According to LDA, a neutral Al interstitial in Al2NP (P3m1) (36-atom cell) (remark: doubtful) has a total magnetization of the cell of 0.331 μB and a largest on-site spin moment of 0.009 μB.